DFT results

formula  symmetry  case  method  remark  result
Ba3GeN  #221  -  HISS  -  density of states within about 0.2 eV of the Fermi level 1.225 states/eV per atom
PbSi3CGe3  #160  -  HSE06 hybrid DFT  -  density of states within about 0.2 eV of the Fermi level 0.026 states/eV per atom
La2Ir3Ga  #166  -  r2SCAN meta-GGA  -  density of states within about 0.2 eV of the Fermi level 0.458 states/eV per atom; Drude plasma energy (mean over directions) 3.614 eV; Drude plasma energy (in the basal plane) 3.678 eV; Drude plasma energy (along c) 3.482 eV; resistivity times mean free path, ρλ (mean over directions) 20.94 10⁻¹⁶ Ω m²; resistivity times mean free path, ρλ (in the basal plane) 19.92 10⁻¹⁶ Ω m²
Ti3AuN  Pm-3m  -  HSE06 hybrid DFT  doubtful: the cells may be in different spin or electronic states, so their differences needn't come from the stated change  density of states within about 0.2 eV of the Fermi level 0.588 states/eV per atom; spin polarisation near the Fermi level 45.47 %; largest spin moment on one atom 0.127 μB
NiHf  P21/m  -  r2SCAN meta-GGA  -  density of states within about 0.2 eV of the Fermi level 0.561 states/eV per atom; mean Fermi velocity 3.366 10⁵ m/s
ZrTaTi2Ge2  #99  -  optB86b-vdW  -  density of states within about 0.2 eV of the Fermi level 0.737 states/eV per atom
A15 V3Al  -  +1.5% [110] uniaxial strain, lateral dimensions fixed  DFT (PBEsol)  -  density of states within about 0.2 eV of the Fermi level 1.812 states/eV per atom; largest spin moment on one atom 0.000 μB; energy relative to the unstrained cell 0.341 meV/atom; uniaxial stress, positive in tension 1.355 GPa
TaIrNi  Imm2  -  r2SCAN meta-GGA  -  density of states within about 0.2 eV of the Fermi level 0.533 states/eV per atom; mean Fermi velocity 3.417 10⁵ m/s; Drude plasma energy (mean over directions) 3.819 eV; resistivity times mean free path, ρλ (mean over directions) 15.24 10⁻¹⁶ Ω m²
CaMgIn  P4/nmm  at 2 GPa  vdW-DF-cx  -  density of states within about 0.2 eV of the Fermi level 0.435 states/eV per atom
TiPtCu4  #216  -  r2SCAN meta-GGA  -  density of states within about 0.2 eV of the Fermi level 0.376 states/eV per atom
MnCoNiCd  #216  -  HSE06 hybrid DFT  -  density of states within about 0.2 eV of the Fermi level 0.441 states/eV per atom; spin polarisation near the Fermi level -39.42 %; shear modulus (Hill average) 27.87 GPa; Young's modulus (Hill average) 66.44 GPa; elastic constant C11 41.25 GPa; elastic constant C12 33.30 GPa
PtB  #62  at the lattice parameters of NiB  DFT (PBEsol)  -  density of states within about 0.2 eV of the Fermi level 0.242 states/eV per atom